* monoclinic C12H10MgO5S (C2/c): r2SCAN+rVV10 conduction-band effective mass along the bc-plane normal 1.7 m₀, b-axis electron effective mass 5.6 m₀, conduction-band effective mass along c 8.1 m₀
* tetragonal VSiO(PO4)2 (P4/ncc): r2SCAN+U conduction-band effective mass along c 2.1 m₀
* BaCr2Nb2O11 (C2): r2SCAN+U b-axis electron effective mass 4.0 m₀, effective mass of electrons at an angle of 13° to the normal of the ab plane 22 m₀
* monoclinic CsZnCrTe3 (P21/m): r2SCAN+rVV10 effective electron mass at 3° to the [101] direction 0.36 m₀, b-axis electron effective mass 0.64 m₀, effective electron mass at 3° to the [10−1] direction 1.7 m₀
* orthorhombic lithium manganate(V) (Li3MnO4) (Pmn21): r2SCAN+U conduction-band effective mass along c 1.8 m₀, m_e* along a 4.0 m₀, b-axis electron effective mass 18 m₀
* Nd(NO3)(SO4)·3H2O (P21/m): r2SCAN+rVV10 b-axis electron effective mass 2.6 m₀, m_e* along a 6.8 m₀
* monoclinic Ba4AlNbO8 (P21/c): r²SCAN b-axis electron effective mass 0.66 m₀, m_e* along a 13 m₀
* orthorhombic La2Nd2O4Se3 (Amm2): r²SCAN m_e* along a 0.097 m₀, b-axis electron effective mass 1.6 m₀, conduction-band effective mass along c 2.8 m₀
* CaPu(BO3)2 (R-3): r²SCAN in-plane (ab) electron effective mass 45 m₀
* tetragonal CsBi4F13 (I-4): r²SCAN in-plane (ab) electron effective mass 4.3 m₀, conduction-band effective mass along c 0.98 m₀
* triclinic Cr3Sb(PO4)6 (P1): r2SCAN+U effective electron mass at 24° to the [1−11] direction 11 m₀, effective electron mass at 25° to the [1−1−1] direction 21 m₀, effective electron mass at 18° to the [11−1] direction 41 m₀
* monoclinic Mg2AsH (P21/m): r²SCAN b-axis electron effective mass 0.34 m₀, effective electron mass at 14° to the c direction 0.35 m₀, conduction-band effective mass 14° off the bc-plane normal 0.70 m₀
* monoclinic SrSe3 (Pc): r2SCAN+rVV10 effective mass m_n* for electrons 6° away from the a axis 0.12 m₀, effective mass of electrons at an angle of 6° to the normal of the ab plane 1.7 m₀, b-axis electron effective mass 10 m₀
* rhombohedral CdTcF6 (R-3): r²SCAN in-plane (ab) electron effective mass 4.2 m₀, conduction-band effective mass along c 4.0 m₀
* trigonal Mn2Ga2Se5 (P-3m1): r2SCAN+rVV10 in-plane (ab) electron effective mass 0.14 m₀, conduction-band effective mass along c 0.28 m₀
* tetragonal BaCe2MnS5 (I4/mcm): r²SCAN in-plane (ab) electron effective mass 0.90 m₀, conduction-band effective mass along c 1.9 m₀
* orthorhombic LiWSb2O8 (Cmmm): r2SCAN+U m_e* along a 0.33 m₀, conduction-band effective mass along c 0.44 m₀, b-axis electron effective mass 0.55 m₀
* trigonal NaAgTcF6 (P-31c): r²SCAN in-plane (ab) electron effective mass 43 m₀, conduction-band effective mass along c 20 m₀
* tetragonal MnPa2MoO8 (I-4m2): r2SCAN+U in-plane (ab) electron effective mass 2.4 m₀
* monoclinic Tl2UPu2Se6 (C2/m): r2SCAN+rVV10 b-axis electron effective mass 1.4 m₀, effective mass m_n* for electrons 4° away from the a axis 2.6 m₀, effective mass of electrons at an angle of 4° to the normal of the ab plane 9.7 m₀
* tetragonal Na2FeF6 (I4/mmm): r2SCAN+U in-plane (ab) electron effective mass 1.5 m₀, conduction-band effective mass along c 1.2 m₀
* orthorhombic SrIn2Se4 (Cccm): r2SCAN+rVV10 m_e* along a 0.19 m₀, conduction-band effective mass along c 0.56 m₀, b-axis electron effective mass 0.97 m₀
* KYCdSe3 (Cmcm): r2SCAN+rVV10 m_e* along a 0.29 m₀, conduction-band effective mass along c 0.38 m₀, b-axis electron effective mass 0.42 m₀
* trigonal LiNbSeS (P-3m1): r²SCAN in-plane (ab) electron effective mass 0.74 m₀, conduction-band effective mass along c 0.52 m₀
* trigonal Cs3BaPb2Cl9 (P-3m1): r2SCAN+rVV10 in-plane (ab) electron effective mass 0.55 m₀, conduction-band effective mass along c 0.90 m₀
* orthorhombic Li2NpO4 (Imma): r²SCAN b-axis electron effective mass 2.0 m₀, m_e* along a 25 m₀
* C20H19NO4S (P1): r2SCAN+rVV10 m_e* along a 1.7 m₀
* trigonal RbRhVCl6 (P312): r2SCAN+U+rVV10 in-plane (ab) electron effective mass 12 m₀, conduction-band effective mass along c 7.8 m₀
* rhombohedral PuI2F (R3m): r2SCAN+rVV10 in-plane (ab) electron effective mass 6.6 m₀, conduction-band effective mass along c 24 m₀
* δ-Er2S3 (P21/m): r²SCAN b-axis electron effective mass 0.33 m₀, conduction-band effective mass 4° off the bc-plane normal 0.80 m₀, effective electron mass at 4° to the c direction 2.4 m₀
* Rb2LiPaTe4 (P2/m): r2SCAN+rVV10 b-axis electron effective mass 3.5 m₀
* orthorhombic Cs2CoS2 (Ibam): r2SCAN+rVV10 conduction-band effective mass along c 1.9 m₀, b-axis electron effective mass 14 m₀, m_e* along a 14 m₀